When monoclinic ordered PbGeTe0.5Se1.5 (Cm, #8) is calculated with PBE, the hole mass (harmonic mean over directions) is 0.367 m_e and the highest zone-centre vibration of the computed cell is 176.9 cm⁻¹. When triclinic Ga2In4As3P3 (P1, #1) is calculated with r2SCAN, the hole mass (harmonic mean over directions) is 0.122 m_e and the energy of mixing from In2GaP3 and In2GaAs3 in the Imm2 structure is 9.222 meV/atom. When orthorhombic ordered Mg0.5Cd0.5AlInS4 (Imm2, #44) is calculated with PBE (remark: doubtful), the hole mass (harmonic mean over directions) is 1.139 m_e. When Mg8S6TeSe (Pm) is calculated with PBEsol (remark: doubtful), the hole mass (harmonic mean over directions) is 0.674 m_e. When YSc3AlN5 (Cm) is calculated with LDA (remark: doubtful: the gap is so narrow that the bands may be inverted), the hole mass (harmonic mean over directions) is 0.400 m_e. When monoclinic ordered Sc0.5Al0.5N (Cm, #8) is calculated with r2SCAN, the hole mass (harmonic mean over directions) is 0.486 m_e. When trigonal HfSiC2 (P3m1, #156) is calculated with PBE, the hole mass (harmonic mean over directions) is 1.103 m_e, the shear modulus (Hill average) is 50.16 GPa, the Young's modulus (Hill average) is 136.8 GPa, the elastic constant C11 is 290.7 GPa and the elastic constant C12 is 89.95 GPa. When Cd2GeSiO6 (R3) is calculated with PBEsol (remark: doubtful), the hole mass (harmonic mean over directions) is 2.201 m_e. We ran r2SCAN+D3(BJ) on a sheet of AlSe (C2/m) (2 layers) and found that its hole mass (harmonic mean over directions) is 1.199 m_e. When a sheet of Sn5S7Se3 (Cm) (1 layer) is calculated with optB88-vdW, the hole mass (harmonic mean over directions) is 0.408 m_e. We ran r2SCAN+D4+SOC on an ultrathin sheet of tetragonal SrFI (P4/nmm, #129) (1-layer slab) and found that its hole mass (harmonic mean over directions) is 0.678 m_e. We ran r2SCAN on trigonal AlLu2Y3O9 (P31m, #157) and found that its hole mass (harmonic mean over directions) is 1.158 m_e. When an ultrathin sheet of rhombohedral GeCrTe3 (R-3, #148) (2-layer slab) is calculated with LDA (remark: doubtful: the gap is so narrow that the bands may be inverted), the hole mass (harmonic mean over directions) is 0.218 m_e. When orthorhombic SnGePCl (Pmn2_1, #31) is calculated with LDA, the hole mass (harmonic mean over directions) is 0.489 m_e. We ran r2SCAN on monoclinic InY7O12 (Pm, #6) and found that its hole mass (harmonic mean over directions) is 1.275 m_e. We ran PBE on Y2AlGaO6 (R-3) and found that its hole mass (harmonic mean over directions) is 1.066 m_e and its highest zone-centre vibration of the computed cell is 704.6 cm⁻¹. We ran r2SCAN on CaMgGe (F-43m) and found that its hole mass (harmonic mean over directions) is 0.999 m_e, its shear modulus (Hill average) is 31.77 GPa, its Young's modulus (Hill average) is 77.16 GPa, its elastic constant C11 is 103.6 GPa and its elastic constant C12 is 15.72 GPa. When tetragonal ordered SrTi0.5Zr0.5O3 (P4/mcc, #124) is calculated with PBEsol (remark: doubtful), the hole mass (harmonic mean over directions) is 2.226 m_e. When InGa2P2As (Imm2) is calculated with PW91, the hole mass (harmonic mean over directions) is 0.085 m_e. When Na3LiS4 (P-6m2) is calculated with vdW-DF, the hole mass (harmonic mean over directions) is 0.946 m_e. We ran PBE on monoclinic Zn3Mg4O7 (C2/m, #12) and found that its hole mass (harmonic mean over directions) is 1.463 m_e, its shear modulus (Hill average) is 88.57 GPa, its Young's modulus (Hill average) is 223.4 GPa, its Poisson's ratio (Hill average) is 0.261 and its longitudinal speed of sound in a polycrystal is 7.492 km/s. When a sheet of ZrNI (R-3m) (2 layers) is calculated with PBE+D3(BJ), the hole mass (harmonic mean over directions) is 0.466 m_e. We ran LDA on tetragonal Mg3H2Cl4 (I4/mmm, #139) and found that its hole mass (harmonic mean over directions) is 0.835 m_e. We ran LDA on an ultrathin sheet of monoclinic ordered Sn0.25Ge0.75Se (P2_1/m, #11) (1-layer slab) and found that its hole mass (harmonic mean over directions) is 0.206 m_e.